Within MS1, Ca2OS in R-3m, No. 166 is found to have a formation enthalpy of -2.54 eV/atom.